Simulation summary

anatase TiO2 (I41/amd), Cu on Ti's site, charge +1, spin 2, about Cs symmetry, nucleus: O with 1 Cu at 1.97 Å and 2 Ti at 2.09 to 2.28 Å, 1.97 Å from the atom with the most spin by DFT-HSE06 (remark: a lower, rearranged state exists) => smallest-magnitude principal value of the ¹⁷O hyperfine tensor -2.17 MHz, ¹⁷O A-tensor eigenvalue of intermediate magnitude 13.4 MHz, oxygen-17 hyperfine interaction tensor eigenvalue farthest from zero -87.0 MHz, core contribution to the ¹⁷O Fermi contact term 32.6 MHz
SiO2(101) (α-cristobalite, 4.9 single silanols/nm²), band of the Si-O stretch of OH bonded to Si (mixed with the bend of OH bonded to Si; motion of the slab's own bonds; 4 modes per cell) at the reacting site before the step O-H* + InMe3 → O-InMe2* + CH4, in-plane cell area of 1.6 nm² by r2SCAN+rVV10 => average bond length for the stretching mode 1.630 Å, Cartesian IFC between the bonded atoms in the bond direction 26.4 eV/Å², relative contribution of the named vibration to the band 50 %
the aqueous cleavage of the Si-Si bond of Si(SiH3)(OH)2-SiH3 (a cluster model of silicon) by H2F3⁻, 3 further explicit waters, etchant at 1 mol/L, associative path by ωB97M-V/SMD//B3LYP-D4 (remark: this method missed its lab check; the change with temperature is unreliable) => activation free energy at 80 °C (largest rise from the reactants or any earlier minimum) 59.1 kJ/mol, lg(k/s⁻¹) per bond from Eyring theory at 80 °C and c(etchant) = 1 mol/L 4.1
Cu (Fm-3m), unsupported (100) film with a thickness of 0.72 nm, made, 4 ML, T = 300 K, I ∥ [011] by DFT-r2SCAN (remark: not checked against measurements) => G_ball/W (ΔEF = -0.2 eV) 10.3 G₀/nm, G_ball/W (ΔEF = -0.1 eV) 10.7 G₀/nm, G_ball/W (ΔEF = +0.1 eV) 11.8 G₀/nm, G_ball/W (ΔEF = +0.2 eV) 12.3 G₀/nm
gaseous cyclohexene, C atom (bonded to 2 H and 2 C; C-C 1.53 Å; one of 2 alike), isolated molecule by r2SCAN ΔSCF on r2SCAN+rVV10 geometries => C 1s BE (vs. E_vac, one-point calibration to experiment) 290.43 eV, EB(C 1s) − EB(C 1s of C bonded to 4 H in gas-phase CH4) -0.41 eV, C 1s BE shift, initial-state part (reference: C bonded to 4 H in gas-phase CH4) 0.39 eV, core-hole screening part of the C 1s CLS relative to C coordinated to 4 H in an isolated CH4 molecule -0.80 eV
clean Ge(001)-2×1, with its top layer of Si, reaction SiH2Cl2(g) → SiHCl2* + H* (dissociative adsorption) at the two atoms of one dimer (bare Si and bare Si), 2.56 nm² cell by HSE06-D3(BJ)//r2SCAN+rVV10 (remark: not checked against measurements) => binding energy before reaction (negative if bound) -0.63 eV, ΔE_rxn from the separated reactants to the product -2.49 eV
H-elimination step cyclo[C(CH2CH3)CH2CH2CHCHCH]* → cyclo[C(CH2CH3)CH2CHCHCHCH]* + H* on an Mo(110) slab by optB88-vdW//rev-vdW-DF2 (remark: not checked against measurements) => ΔE of reaction with adsorbates at infinite separation -0.48 eV
CH3CCH* → CH3CC* + H* on Ru(10-11) by rev-vdW-DF2 (remark: not checked against measurements) => ΔE of reaction with adsorbates at infinite separation -0.39 eV
the reaction SiHCl2* → SiCl2* + H* on Si-terminated CoSi2(111) by optB88-vdW//rev-vdW-DF2 (remark: the same calculation in rev-vdW-DF2 missed its lab check) => intrinsic activation energy of the surface step, from the adsorbed reactant 0.40 eV
baddeleyite-type HfO2, Li interstitial, charge +1, atom: Li with 5 O at 1.81 to 2.17 Å and 3 Hf at 2.42 to 2.83 Å, part of the defect by HSE06 ΔSCF on r2SCAN geometries (remark: such values missed their lab check, which had only other elements) => Li 1s XPS chemical shift vs. Li on the Hf site (q = -3) 1.19 eV
ZnGaInO4 (P2/m), substitutional Rh on the Ga site, Ga and Zn ordered in rows, charge +1, spin 1/2, about Cs symmetry, nucleus: Zn with 4 O at 1.96 to 2.06 Å, 3.42 Å from the atom with the most spin, mean of 2 alike by DFT-HSE06 => ⁶⁷Zn electric quadrupole coupling e²qQ/h 17.2 MHz, electric field gradient asymmetry parameter 0.48, Voronoi spin population of the atom 0.006 electrons, s-orbital spin population in the atom's PAW sphere 0.001 electrons, site-projected net spin of p character (PAW sphere) 0.003 electrons, d-orbital spin population in the atom's PAW sphere 0.003 electrons
Ti ad-cluster of 3 atoms on Si(111) with full H termination, one H to each top Si atom, lowest-energy isomer located, incl. any surface reaction by rev-vdW-DF2 (remark: the same calculation in r2SCAN+rVV10 missed its lab check; it reacts with the surface, and a lower structure may well be missing) => binding energy per atom relative to isolated adatoms (positive = bound) 1.82 eV, E/atom above the bulk metal 0.91 eV, Eb = (E_slab + n E_atom − E_cluster/slab)/n 4.47 eV
NH2 on unpassivated, bare Ir(111), molecularly adsorbed at 0.98 per nm² by r2SCAN+rVV10 (remark: this method missed its lab check) => energy of adsorption, negative when adsorption is favorable -2.96 eV
perovskite phase of SrTiO3, -2% biaxially strained (001) film, I4cm structure, pseudo-cubic axes a ≤ b, single-domain fixed-strain response at 0 K by DFT (LDA) (remark: the same calculation in r2SCAN+rVV10 missed its lab check; seems to include a switch that may be irreversible; the cell is polar, so this may be a frozen ferroelectric's response; r2SCAN+rVV10 missed a lab check of how strain shifts anatase's soft mode; omits the quantum motion that keeps real SrTiO3 non-polar) => induced out-of-plane polarisation at a field of 1 MV/cm, in the softer sense 41.80 μC/cm², energy-storage density W at 1 MV/cm normal to the film in the softer sense 2.85 J/cm³
substitutional Ni on the Si site at the NiSi2(111)/3C-SiC(111) coincidence interface (both sides Si-terminated), antisite areal density 1/1.13 nm⁻², 9:13 coincidence-site supercell, twisted by 13.9°, with 2.9% and 2.9% strain on SiC by DFT-PBEsol (remark: the same calculation in r2SCAN missed its lab check; an idealized interface, with no sites tried inside the SiC; the conductor would break within itself first) => antisite-induced change in W_sep per atom, Rice–Wang thermodynamic model, antisite on the NiSi2 fracture surface (negative if embrittling) -0.23 eV
polar Pca2₁ phase of ZrO2 with 3.12 cat.% Ti, at zero stress, one Zr31TiO64 SQS realization, spatially uniform switching, roles of polar and spacer layers exchanged by DFT-r2SCAN (remark: the same calculation in r2SCAN+rVV10 missed its lab check; another path to the same state is lower; real films switch at far lower fields) => intrinsic coercive field from max. dE/dP along the path, forward switching 12.1 MV/cm, intrinsic coercive field from the maximum slope of the switching path, backward 12.2 MV/cm